Simulation summary

When F on O's site in amorphous Ga-Zn oxide (Ga:Zn = 1:5) (at an O site originally bonded to Zn at 1.96 Å, Zn at 2.00 Å, Zn at 2.02 Å, Zn at 2.03 Å) is calculated with r²SCAN (remark: a learned potential made the glass; not checked against measurements; one site in one model), the reaction energy of filling the O vacancy (negative if favourable) (from ½F2, charge 0 when empty and +1 when filled, Fermi level at the conduction band minimum) is -4.27 eV and the reaction energy of filling the O vacancy (negative if favourable) (from ½F2, charge +2 when empty and +1 when filled, Fermi level at the conduction band minimum) is -4.97 eV.
We ran r²SCAN on the O-site F dopant in a-Ga2O3 (O site, originally CN = 3 with r(O–Ga) = 1.81, 1.89, 1.90 Å) (remark: a learned potential made the glass; not checked against measurements; one site in one model) and found that its reaction energy of filling the O vacancy (negative if favourable) (from ½F2, charge 0 when empty and +1 when filled, Fermi level at the conduction band minimum) is -3.67 eV and its reaction energy of filling the O vacancy (negative if favourable) (from ½F2, charge +2 when empty and +1 when filled, Fermi level at the conduction band minimum) is -6.17 eV.
We ran HISS on N occupying the oxygen site in amorphous 10:1:1 In-Ga-Zn oxide (O site, originally CN = 3 with r(O–In) = 2.09, 2.15, 2.18 Å) (remark: a learned potential made the glass; not checked against measurements, and a related check on crystals missed; one site in one model) and found that its reaction energy of filling the O vacancy (negative if favourable) (from ½N2, charge 0 when empty and -1 when filled, Fermi level at the conduction band minimum) is 0.29 eV and its reaction energy of filling the O vacancy (negative if favourable) (from ½N2, charge +2 when empty and -1 when filled, Fermi level at the conduction band minimum) is 0.15 eV.
We ran HISS on F on O's site in amorphous In-Ga-Zn oxide (In:Ga:Zn = 1:3:2) (at an O site originally bonded to Ga at 1.89 Å, Zn at 1.99 Å, Zn at 1.99 Å, Zn at 2.00 Å) (remark: a learned potential made the glass; not checked against measurements; one site in one model) and found that its reaction energy of filling the O vacancy (negative if favourable) (from ½F2, charge 0 when empty and +1 when filled, Fermi level at the conduction band minimum) is -4.39 eV and its reaction energy of filling the O vacancy (negative if favourable) (from ½F2, charge +2 when empty and +1 when filled, Fermi level at the conduction band minimum) is -4.84 eV.
When N occupying the oxygen site in a-InGaZnO4 cooled from the melt at 3 K/ps (O site originally coordinated by two Ga at 1.84 and 1.86 Å and one In at 2.20 Å) is calculated with r²SCAN (remark: a learned potential made the glass; not checked against measurements, and a related check on crystals missed; one site in one model), the reaction energy of filling the O vacancy (negative if favourable) (from ½N2, charge 0 when empty and -1 when filled, Fermi level at the conduction band minimum) is -0.80 eV and the reaction energy of filling the O vacancy (negative if favourable) (from ½N2, charge +2 when empty and -1 when filled, Fermi level at the conduction band minimum) is -2.03 eV.
We ran HSE06 (relaxed in HSE06) on substitutional Cl on the O site in amorphous Ga-Zn-O (Ga:Zn = 2:1) (O site, originally CN = 3 with r(O–Ga) = 1.87, 1.90, 1.94 Å) (remark: a learned potential made the glass; not checked against measurements; one site in one model) and found that its reaction energy of filling the O vacancy (negative if favourable) (from ½Cl2, charge 0 when empty and +1 when filled, Fermi level at the conduction band minimum) is -1.18 eV and its reaction energy of filling the O vacancy (negative if favourable) (from ½Cl2, charge +2 when empty and +1 when filled, Fermi level at the conduction band minimum) is -2.53 eV.
When N occupying the oxygen site in amorphous 2:3:1 In-Ga-Zn oxide (O site originally coordinated by two Ga at 1.95 and 2.12 Å and two In at 2.13 and 2.30 Å) is calculated with HSE06 (relaxed in HSE06) (remark: a learned potential made the glass; not checked against measurements, and a related check on crystals missed; one site in one model), the reaction energy of filling the O vacancy (negative if favourable) (from ½N2, charge 0 when empty and -1 when filled, Fermi level at the conduction band minimum) is -0.33 eV and the reaction energy of filling the O vacancy (negative if favourable) (from ½N2, charge +2 when empty and -1 when filled, Fermi level at the conduction band minimum) is -0.74 eV.
We ran HSE06 (relaxed in HSE06) on F on O's site in amorphous In-Zn oxide (In:Zn = 5:1) (at an O site originally bonded to Zn at 1.86 Å, Zn at 1.98 Å, In at 2.04 Å) (remark: a learned potential made the glass; not checked against measurements; one site in one model) and found that its reaction energy of filling the O vacancy (negative if favourable) (from ½F2, charge 0 when empty and +1 when filled, Fermi level at the conduction band minimum) is -3.71 eV and its reaction energy of filling the O vacancy (negative if favourable) (from ½F2, charge +2 when empty and +1 when filled, Fermi level at the conduction band minimum) is -4.38 eV.
We ran r²SCAN on F on O's site in amorphous In-Ga oxide (In:Ga = 2:1) (mean over sites) (remark: a learned potential made the glass; not checked against measurements; the sites that gave a value needn't be typical) and found that its reaction energy of filling the O vacancy (negative if favourable) (from ½F2, charge 0 when empty and +1 when filled, Fermi level at the conduction band minimum) is -5.05 eV and its reaction energy of filling the O vacancy (negative if favourable) (from ½F2, charge +2 when empty and +1 when filled, Fermi level at the conduction band minimum) is -4.04 eV.
When substitutional Cl on the O site in amorphous Ga-Zn-O (Ga:Zn = 1:1) (O site originally coordinated by two Ga at 1.84 and 1.86 Å and one Zn at 1.94 Å) is calculated with HISS (remark: a learned potential made the glass; not checked against measurements; one site in one model), the reaction energy of filling the O vacancy (negative if favourable) (from ½Cl2, charge 0 when empty and +1 when filled, Fermi level at the conduction band minimum) is -0.91 eV and the reaction energy of filling the O vacancy (negative if favourable) (from ½Cl2, charge +2 when empty and +1 when filled, Fermi level at the conduction band minimum) is -2.68 eV.
We ran DD-PBE0 on substitutional Cl on the O site in amorphous In-Zn-O (In:Zn = 1:2) (O site originally coordinated by two Zn at 1.95 and 2.03 Å and two In at 2.12 and 2.51 Å) (remark: a learned potential made the glass; not checked against measurements; one site in one model) and found that its reaction energy of filling the O vacancy (negative if favourable) (from ½Cl2, charge 0 when empty and +1 when filled, Fermi level at the conduction band minimum) is -2.01 eV and its reaction energy of filling the O vacancy (negative if favourable) (from ½Cl2, charge +2 when empty and +1 when filled, Fermi level at the conduction band minimum) is -2.28 eV.
We ran HISS on substitutional F on the O site in amorphous In-Zn-O (In:Zn = 1:3) (O site originally coordinated by three Zn at 1.97, 1.99 and 2.06 Å and one In at 2.22 Å) (remark: a learned potential made the glass; not checked against measurements; one site in one model) and found that its reaction energy of filling the O vacancy (negative if favourable) (from ½F2, charge 0 when empty and +1 when filled, Fermi level at the conduction band minimum) is -5.02 eV and its reaction energy of filling the O vacancy (negative if favourable) (from ½F2, charge +2 when empty and +1 when filled, Fermi level at the conduction band minimum) is -5.14 eV.
When F on O's site in amorphous In-Ga-Zn oxide (In:Ga:Zn = 5:1:3) (at an O site originally bonded to Ga at 1.88 Å, In at 2.16 Å, In at 2.18 Å, In at 2.23 Å) is calculated with HSE06 (relaxed in HSE06) (remark: a learned potential made the glass; not checked against measurements; one site in one model), the reaction energy of filling the O vacancy (negative if favourable) (from ½F2, charge 0 when empty and +1 when filled, Fermi level at the conduction band minimum) is -4.61 eV and the reaction energy of filling the O vacancy (negative if favourable) (from ½F2, charge +2 when empty and +1 when filled, Fermi level at the conduction band minimum) is -3.85 eV.
When substitutional F on the O site in amorphous In-Zn-O (In:Zn = 1:5) (site: O, original coordination: 4 Zn (1.94, 1.94, 2.03, 2.14 Å)) is calculated with HSE06 (relaxed in HSE06) (remark: a learned potential made the glass; not checked against measurements; one site in one model), the reaction energy of filling the O vacancy (negative if favourable) (from ½F2, charge 0 when empty and +1 when filled, Fermi level at the conduction band minimum) is -4.75 eV and the reaction energy of filling the O vacancy (negative if favourable) (from ½F2, charge +2 when empty and +1 when filled, Fermi level at the conduction band minimum) is -4.07 eV.
We ran r²SCAN on substitutional N on the O site in amorphous In-Ga-O (In:Ga = 3:1) (O site originally coordinated by two Ga at 1.81 and 1.99 Å and one In at 2.10 Å) (remark: a learned potential made the glass; not checked against measurements, and a related check on crystals missed; one site in one model; includes a lasting rearrangement of the glass) and found that its reaction energy of filling the O vacancy (negative if favourable) (from ½N2, charge 0 when empty and -1 when filled, Fermi level at the conduction band minimum) is 0.76 eV and its reaction energy of filling the O vacancy (negative if favourable) (from ½N2, charge +2 when empty and -1 when filled, Fermi level at the conduction band minimum) is 1.43 eV.
We ran HISS on the O-site N dopant in a-In2O3 (site: O, original coordination: 4 In (2.09, 2.14, 2.21, 2.27 Å)) (remark: a learned potential made the glass; not checked against measurements, and a related check on crystals missed; one site in one model) and found that its reaction energy of filling the O vacancy (negative if favourable) (from ½N2, charge 0 when empty and -1 when filled, Fermi level at the conduction band minimum) is 0.54 eV and its reaction energy of filling the O vacancy (negative if favourable) (from ½N2, charge +2 when empty and -1 when filled, Fermi level at the conduction band minimum) is 0.52 eV.
We ran HISS on substitutional F on the O site in amorphous In-Ga-O (In:Ga = 1:1) (O site, d(O–Ga) = 1.89, 1.92, 2.20 Å and d(O–In) = 2.16 Å in the defect-free cell) (remark: a learned potential made the glass; not checked against measurements; one site in one model) and found that its reaction energy of filling the O vacancy (negative if favourable) (from ½F2, charge 0 when empty and +1 when filled, Fermi level at the conduction band minimum) is -4.25 eV and its reaction energy of filling the O vacancy (negative if favourable) (from ½F2, charge +2 when empty and +1 when filled, Fermi level at the conduction band minimum) is -4.65 eV.
We ran HSE06 on substitutional F on the O site in amorphous Ga-Zn-O (Ga:Zn = 1:2) (O site, original bond lengths 1.82 Å (Ga), 1.92 Å (Zn), 1.99 Å (Zn)) (remark: a learned potential made the glass; not checked against measurements; one site in one model) and found that its reaction energy of filling the O vacancy (negative if favourable) (from ½F2, charge 0 when empty and +1 when filled, Fermi level at the conduction band minimum) is -4.38 eV and its reaction energy of filling the O vacancy (negative if favourable) (from ½F2, charge +2 when empty and +1 when filled, Fermi level at the conduction band minimum) is -5.72 eV.
When substitutional F on the O site in amorphous In-Zn-O (In:Zn = 1:1) (site average) is calculated with DD-PBE0 (remark: a learned potential made the glass; not checked against measurements; the sites that gave a value needn't be typical), the reaction energy of filling the O vacancy (negative if favourable) (from ½F2, charge 0 when empty and +1 when filled, Fermi level at the conduction band minimum) is -4.24 eV.
When N on O's site in amorphous In-Ga-Zn oxide (In:Ga:Zn = 2:1:2) (at an O site originally bonded to Zn at 2.03 Å, Zn at 2.08 Å, In at 2.11 Å, In at 2.25 Å) is calculated with DD-PBE0 (remark: a learned potential made the glass; not checked against measurements, and a related check on crystals missed; one site in one model), the reaction energy of filling the O vacancy (negative if favourable) (from ½N2, charge 0 when empty and -1 when filled, Fermi level at the conduction band minimum) is 0.40 eV and the reaction energy of filling the O vacancy (negative if favourable) (from ½N2, charge +2 when empty and -1 when filled, Fermi level at the conduction band minimum) is 0.39 eV.
We ran HSE06 on Cl occupying the oxygen site in amorphous 1:4:1 In-Ga-Zn oxide (first shell of the O site before the defect is introduced: Ga at 1.82 Å, Zn at 1.96 Å, In at 2.08 Å) (remark: a learned potential made the glass; not checked against measurements; one site in one model) and found that its reaction energy of filling the O vacancy (negative if favourable) (from ½Cl2, charge 0 when empty and +1 when filled, Fermi level at the conduction band minimum) is -1.11 eV and its reaction energy of filling the O vacancy (negative if favourable) (from ½Cl2, charge +2 when empty and +1 when filled, Fermi level at the conduction band minimum) is -2.82 eV.
When N on O's site in amorphous In-Ga-Zn oxide (In:Ga:Zn = 1:1:4) (at an O site originally bonded to Zn at 1.87 Å, Zn at 1.92 Å, Zn at 1.93 Å, In at 2.24 Å) is calculated with HISS (remark: a learned potential made the glass; not checked against measurements, and a related check on crystals missed; one site in one model), the reaction energy of filling the O vacancy (negative if favourable) (from ½N2, charge 0 when empty and -1 when filled, Fermi level at the conduction band minimum) is 0.47 eV and the reaction energy of filling the O vacancy (negative if favourable) (from ½N2, charge +2 when empty and -1 when filled, Fermi level at the conduction band minimum) is -1.15 eV.
We ran HSE06 on F occupying the oxygen site in amorphous 3:1:1 In-Ga-Zn oxide (O site with d(O–Zn) = 2.07 Å and d(O–In) = 2.12, 2.16, 2.22 Å in the defect-free cell) (remark: a learned potential made the glass; not checked against measurements; one site in one model) and found that its reaction energy of filling the O vacancy (negative if favourable) (from ½F2, charge 0 when empty and +1 when filled, Fermi level at the conduction band minimum) is -4.75 eV and its reaction energy of filling the O vacancy (negative if favourable) (from ½F2, charge +2 when empty and +1 when filled, Fermi level at the conduction band minimum) is -4.80 eV.
When F occupying the oxygen site in amorphous 3:2:1 In-Ga-Zn oxide (site average) is calculated with HSE06 (remark: a learned potential made the glass; not checked against measurements), the reaction energy of filling the O vacancy (negative if favourable) (from ½F2, charge 0 when empty and +1 when filled, Fermi level at the conduction band minimum) is -4.54 eV and the reaction energy of filling the O vacancy (negative if favourable) (from ½F2, charge +2 when empty and +1 when filled, Fermi level at the conduction band minimum) is -4.39 eV.